- BH$_{2}$ adsorbed on Mo(321) already carrying 10.8 F adatoms per square nanometre, 1.11 nm² cell: optB88-vdW//rev-vdW-DF2 (remark: the same calculation in rev-vdW-DF2 missed its lab check on clean surfaces) formation energy referenced to gas-phase BH$_{3}$ and H$_{2}$ -1.18 eV, coverage-induced change in adsorption energy from the clean surface (positive if weaker) 1.36 eV